First-principles data

With HSE06, we obtain for a nitrogen–scandium defect pair (N_O–Sc_Hf) in HZO [Pc, #7] (polar orthorhombic phase, Hf and Zr in alternate (001) planes, charge +3, spin 1/2, on the O site with 2 Hf and 1 Zr at a mean 2.11 Å, about C1 symmetry, nucleus: Zr with 7 O at 2.09 to 2.31 Å, 3.06 Å from the atom with the most spin) (remark: the isotropic part is numerically unsure by about 3 MHz; the isotropic part lacks core polarization) a ⁹¹Zr isotropic hyperfine coupling constant of -19.0 MHz.